DFT results

According to r2SCAN, Cu₂TiSn [P4/mmm] has a quadrupole coupling size (Ti) of 7.48 MHz, a highest NQR line (Ti) of 1.60 MHz, a field gradient Vzz (Sn) of 17.9 ×10²¹ V/m² and a field gradient's asymmetry (Sn) of 0.00. At the r²SCAN+rVV10 level, Rb₂LiYCl₆ [Fm3̄m] shows an energy above hull of 2 meV/atom, a cohesive energy of 4.03 eV/atom and a density of 2.96 g/cm³.